Within HSE06+D3, YAlCl6 (C2) (-2% biaxial strain in the (001) plane) is found to have an electron effective mass of 1.10 m_e. Within r²SCAN, Sr₂CaBN₃ (No. 123) is found to have a volume of 17 Å³/atom. Within GGA-PBEsol, BePb₃S₄ (No. 121) (remark: doubtful: the gap is so narrow that the bands may be inverted) is found to have an electron effective mass of 0.91 m_e. Within HSE03, GePb₃ (No. 59) is found to have a calculated band gap of 0.0 eV. Within GGA-PBEsol, Ga₅Sn₃ (No. 123) is found to have a volume of 21 Å³/atom. Mg₂Cd₃SeSTe₃ (No. 20) was studied in r²SCAN, where its electron effective mass equals 0.17 m_e. Within PBEsol+DMFT, Co₂Pt₄AuCu (No. 99) ((110) biaxial strain, ε∥ = +3%, ε⊥ = 0) is found to have a largest lasting moment of a d shell in the paramagnet of 1.707 μB and a largest instantaneous moment of a d shell of 1.949 μB. hexagonal GaTe (under 8 GPa pressure) was studied in rSCAN, where its density of states within about 0.2 eV of the Fermi level equals 0.018 states/eV per atom. Within DFT-LDA, a sheet of Re2MoS6 is found to have a density of states within about 0.2 eV of the Fermi level of 0.837 states/eV per atom. Within optB86b-vdW, TiSi₃O₈ (No. 10) ((001) in-plane biaxial strain of +1.5%) is found to have a hole mass (harmonic mean over directions) of 1.528 m_e. Within HSE06+BSE, Li3AsO4 (P-43n) is found to have a binding energy of the lowest direct exciton of 1.044 eV, a reflectance at 589 nm of 7.898 % and a refractive index at 589 nm of 1.782. PbO2 (I41/amd) was studied in DFT-LDA, where its density of states within about 0.2 eV of the Fermi level equals 0.485 states/eV per atom.